Simulation summary

AlInTe3 in P21/c, (010) surface plane, film 12.2 angstroms in thickness by r²SCAN => ionisation energy 5.8 eV
NaBeP in P-6m2, (11-20) surface, 3.7 Å film by HSE06 => ionisation energy 3.6 eV
Ag4SiSe4 in Cm, (010) surface, 8.8 Å film by PBEsol => ionisation energy 5.4 eV
Y3CuO6 in P-1, (110) surface, 5.8 Å film by HSE06 => ionisation energy 6.6 eV